Computed values

When Y3Ni2Ge3 (No. 63) is calculated with r2SCAN, the calculated density is 6.59 g/cm^3, the decomposition energy ΔEd (compound minus competing phases) is -8 meV atom⁻¹, the E_coh per atom is 5.04 eV per atom and the N(EF) is 0.30 per eV per atom.